Calculated properties

LDA run on BaCaLi2P2 [No. 164], (11-20) surface, 11.0-Å-thick slab finished: ionization energy = 3.60 eV
r2SCAN run on Ta6GaSb [Pm-3], Nb substituting for Ta, 1 in 24 finished: ΔE_sub = -0.21 eV
PBEsol run on Co8IrRh5 [No. 5] finished: average distance between Ir and its 12 nearest neighbours = 2.601 Å, average distance between Rh and its 12 nearest neighbours = 2.587 Å
HSE06+D3(BJ) run on Cu2LaO4S2Sb2 [No. 139], neutral antimony monovacancy, 44-atom simulation cell finished: DOS near E_F (about ±0.4 eV) = 0.287 states/eV per atom
PBEsol run on Hf2Fe3Sn [P63/mmc], (10-10) surface, 13.1 Å film (remark: doubtful) finished: DOS near E_F (about ±0.2 eV) = 0.712 states/eV per atom, spin polarisation in the vicinity of the Fermi level = -17.08 %
HSE06 run on CdAs2 [I4122], Pd substituting for Cd, 1 in 16 finished: ΔE_sub = 0.74 eV
r2SCAN-L run on HfRu3Zr2 [No. 123], niobium-for-hafnium substitution, 1 out of 4 (remark: doubtful: it includes the strain energy of another functional's geometry) finished: ΔE_sub = 1.26 eV
r2SCAN run on In2Rh, (10-10) surface slab, ≈13 Å thick, In → Ga substitution at the outermost In sites finished: DOS near E_F (about ±0.2 eV) = 0.442 states/eV per atom